Simulation summary

When F-43m BAs with [C_As] = 2.3×10²¹ cm⁻³ (6.25% of As sites) (periodic neutral impurities, r2SCAN lattice of the undoped host, spin-orbit coupling neglected) is calculated with LAK on r2SCAN geometries (remark: not checked against measurements), the scattering potential of the dopant for valence band holes (product of cell volume and r.m.s. matrix element, wave vector change 0.93 Å⁻¹, 0.52 eV from the band edge) is 24 eV Å³.